Calculated properties

Ni2HfGe2 (nickel hafnium germanide) [I4/mmm] by SevenNet-l3i5 (machine-learned potential) => minimum optical phonon frequency ω_min at the Γ point (imaginary modes negative) 82.57 cm^-1